{"compound": "magnesium oxide", "system": "hydrogen-hydrogen pair (H_i–H_i), charge -1, spin 1/2, about D2h symmetry, nucleus: Mg with 2 H at 1.76 Å and 4 O at 2.03 to 2.14 Å, 1.76 Å from the atom with the most spin, mean of 2 alike", "method": "r²SCAN on HSE06 geometries", "remark": "this charge is never the stable one; the sign means little, as η is near 1", "²⁵Mg nuclear quadrupole coupling constant [MHz]": -6.11}